DFT results

thermal ALD of ruthenium on the (0001) surface of ruthenium by sequential exposure to (η5-C5H5)Ru(CO)2CH3 and N2H4 (doses: 10 Pa for 2 s then 100 Pa for 10 s, with 5 s purges) was studied in a mean-field microkinetic model on optB88-vdW//rev-vdW-DF2 (worse than guessing on published processes) (remark: this model missed its lab check; the model has no sink for the precursor's carbon, so any that stays limits growth; no sign that the precursor is stable), where its upper temperature limit of the ALD window (scanned from 50 to 400 °C) equals 400 °C.

one Sc atom on a substrate-free GaS single layer with an isolated S vacancy in the uppermost S plane (relaxed adsorption geometry, approach from above, periodic sheet of 63 atoms) was studied in HSE06+rVV10 on r2SCAN+rVV10 geometries, where its absolute HOMO level on the vacuum scale, atom side equals -5.07 eV and its E_LUMO − E_vac (atom side) equals -3.66 eV.

Within r2SCAN+rVV10, the band of the bend of OH bonded to two Hf (the 4th highest in wavenumber of 5 such; 2 modes per cell) on amorphous HfO2 with 6.7 OH per nm² (1.2 nm² cell) (remark: such values missed their lab check in r2SCAN+rVV10; one small patch, and a learned potential made the glass) is found to have a lowest harmonic normal-mode frequency within the band of 719 cm⁻¹, a ν̃_harm of the band's highest-wavenumber component of 739 cm⁻¹, a harmonic frequency (E ⊥ surface) of 723 cm⁻¹ and an IR frequency in the harmonic approximation, with the E-field along the surface of 737 cm⁻¹.

An O atom (bonded to 1 In and 4 Zn; 2.63 Å from the defect) at interstitial H (charge -1; as H on metal; nearest metals Zn at 1.6 Å, Zn at 1.7 Å, Zn at 2.7 Å, Zn at 2.8 Å and In at 2.8 Å) in amorphous In-Zn mixed oxide with a molar In-to-Zn ratio of 1:5 was studied in LAK on r2SCAN geometries (remark: such values missed their lab check; a learned potential made the glass; usually not the lowest form at this charge), where its C_Q (e²qQ/h) of ¹⁷O equals -1.78 MHz.